Calculated properties

## clean TiN(100), (1-ethyl-1,4-cyclohexadiene)(ethylbenzene)ruthenium adsorbed on a full inhibitor layer of butanal (bound by butanal → C4H7O* + ½ H2; 5.6 per nm²), less one molecule per cell,, 1.78 nm² surface unit cell
rev-vdW-DF2//r2SCAN+rVV10 results
remark: not checked against measurements
molecular adsorption energy (negative if bound): -0.58 eV

## amorphous Al2O3 with 7.2 OH per nm², Mo(CO)6 adsorbed on a full inhibitor layer of aniline (bound by aniline + OH* → C6H6N* + H2O; 4.5 per nm²), less one molecule per cell,, 1.11 nm² cell
optB88-vdW//r2SCAN+rVV10 results
remark: not checked against measurements; one patch of a glass that a learned potential made; the slab has a lower form
molecular adsorption energy (negative if bound): -0.62 eV

## hydroxylated monoclinic ZrO2(-111), with 4.5 bridging OH per nm², 3-hexyne adsorbed, 1.33 nm² cell
ωB97M-V//r2SCAN+rVV10 results
remark: not checked against measurements
molecular adsorption energy (negative if bound): -0.86 eV

## Cu2O(100) with 5.6 bridging OH per nm² (a model of copper's native oxide), tetrakis(tert-butoxo)hafnium adsorbed, 1.43 nm² cell
r2SCAN+rVV10 results
remark: not checked against measurements; crowded by its periodic images; includes a rearrangement of the surface
molecular adsorption energy (negative if bound): -1.46 eV

## clean (110) surface of tungsten, tetraisopropoxohafnium adsorbed on a full inhibitor layer of butanethiol (bound by BuSH → C4H9* + S* + ½ H2; 2.7 per nm²), 1.48 nm² surface unit cell
r2SCAN+rVV10 results
remark: not checked against measurements
molecular adsorption energy (negative if bound): -1.00 eV

## clean (0001) surface of ruthenium, bis(cyclopentadienyl)dimethylhafnium adsorbed on a full inhibitor layer of pyridine (bound by pyridine → pyridine*; 2.5 per nm²), 1.57 nm² surface unit cell
optB88-vdW//r2SCAN+rVV10 results
remark: not checked against measurements
molecular adsorption energy (negative if bound): -0.89 eV

## clean (111) surface of copper, tetrakis(dimethylamido)hafnium adsorbed on a full inhibitor layer of acetylacetone (enol) (bound by Hacac → C5H7O2* + ½ H2; 2.7 per nm²), 1.48 nm² surface unit cell
r2SCAN+rVV10 results
remark: not checked against measurements; includes a rearrangement of the surface; the inhibitors move aside, over an unknown barrier
molecular adsorption energy (negative if bound): -1.17 eV

## amorphous SiO2 with 4.1 OH/nm², (cyclopentadienyl)tris(dimethylamido)hafnium adsorbed on a full inhibitor layer of trimethoxy(propyl)silane (bound by Si(nPr)(OMe)3 + H* → SiC5H13O2* + CH4O; 2.8 per nm²), less one molecule per cell,, 1.45 nm² surface unit cell
ωB97M-V//r2SCAN+rVV10 results
remark: not checked against measurements; one patch of a glass that a learned potential made; the adsorbed precursor has a lower state, perhaps behind a barrier; the slab has a lower form
molecular adsorption energy (negative if bound): -1.05 eV

## amorphous Si2N2O with 1.7 NH2, 3.4 OH and 3.4 NH per nm², tricarbonyl(trimethylenemethane)ruthenium adsorbed on a full inhibitor layer of (dimethylamino)trimethylsilane (bound by SiMe3(NMe2) + H* → SiC3H9* + C2H7N; 2.5 per nm²), less one molecule per cell,, 1.18 nm² cell
optB88-vdW//r2SCAN+rVV10 results
remark: not checked against measurements; one patch of a glass that a learned potential made; the slab has a lower form
molecular adsorption energy (negative if bound): -0.79 eV

## amorphous Si3N4 with 4.3×10¹⁴ cm⁻² NH2 and 4.3×10¹⁴ cm⁻² NH, MoCl5 adsorbed on a full inhibitor layer of dichlorodimethylsilane (bound by SiMe2Cl2 + H* → SiC2H6Cl* + HCl; 2.6 per nm²), less one molecule per cell,, 1.16 nm² surface unit cell
HSE06-D3(BJ)//r2SCAN+rVV10 results
remark: not checked against measurements; one patch of a glass that a learned potential made; the slab has a lower form
molecular adsorption energy (negative if bound): -1.39 eV

## amorphous HfO2 with 6.7 OH/nm², HfCl4 adsorbed on a full inhibitor layer of acetic acid (bound by AcOH + OH* → C2H3O2* + H2O; 6.7 per nm²), 1.19 nm² surface unit cell
rev-vdW-DF2//r2SCAN+rVV10 results
remark: not checked against measurements; one patch of a glass that a learned potential made
molecular adsorption energy (negative if bound): -1.36 eV

## clean (110) surface of molybdenum, pivalic acid adsorbed, 1.12 nm² surface unit cell
r2SCAN+rVV10 results
molecular adsorption energy (negative if bound): -2.17 eV

## clean Ge(100)-p(2×2) with buckled dimers, SiH2Cl2 adsorbed, 1.28 nm² surface unit cell
rev-vdW-DF2//r2SCAN+rVV10 results
remark: this method missed its lab check on desorption
molecular adsorption energy (negative if bound): -0.41 eV

## disordered RuO2 adlayer on Ru(0001) with surface OH coverage of 3.8 per nm² (model of native RuOx on Ru), tricarbonyl(trimethylenemethane)ruthenium adsorbed on a full inhibitor layer of acetic acid (bound by AcOH + OH* → C2H3O2* + H2O; 3.8 per nm²), less one molecule per cell,, 1.57 nm² surface unit cell
r2SCAN+rVV10 results
remark: not checked against measurements; one patch of a glass that a learned potential made; the reference layer relaxed to a lower form
molecular adsorption energy (negative if bound): -0.82 eV

## NH2/NH3-terminated AlN(0001), with NH2 on 3/4 and NH3 on 1/4 of the topmost Al atoms, acetic acid adsorbed, 1.00 nm² surface unit cell
ωB97M-V//r2SCAN+rVV10 results
remark: not checked against measurements; the polar slab has an unscreened field
molecular adsorption energy (negative if bound): -0.57 eV

## bare C54-TiSi2(001), HfCl4 adsorbed on a full inhibitor layer of bis(dimethylamino)dimethylsilane (bound by SiMe2(NMe2)2 → SiC4H12N* + C2H6N*; 1.3 per nm²), less one molecule per cell,, 1.57 nm² cell
optB88-vdW//r2SCAN+rVV10 results
remark: not checked against measurements; includes a rearrangement of the surface; its electronic state is in doubt; the slab has a lower form
molecular adsorption energy (negative if bound): -3.74 eV